Computed values

We ran r²SCAN on B-Ta2O5 (space group C2/c) and found that its me* is 1.98 m0.
We ran revTPSS on Ni5Au (space group P4/mmm) (remark: doubtful: it includes the strain energy of another functional's geometry) and found that its formation energy per atom is 0.1 eV/atom.
We ran PET-MAD-S 1.6 (machine-learned potential) on ordered AlP0.2Sb0.8 (space group I-4) and found that its bulk modulus B is 56 GPa.
We ran r²SCAN on Lu6TeO12 (space group R-3) and found that its volumetric mass density is 9.267 g/cc, its mean nearest-neighbour distance is 2.072 Å, its cell length a is 9.640 Å, its c lattice constant is 9.147 Å and its mean bond length between the Lu site and its 7 nearest neighbours is 2.308 Å.